Within r2SCAN+rVV10, a NiGe(001)/Al(100) stack is found to have an interface separation energy of 2.21 J m-2, a minimum atom–atom distance between film and substrate of 2.42 Å and a contact potential of 0.20 eV. Pnma Co2Si(001) on P-3m1 PtSe2(0001) was studied in r2SCAN+rVV10, where its interface separation energy equals 1.29 J m-2, its minimum atom–atom distance between film and substrate equals 2.20 Å and its contact potential equals -0.10 eV.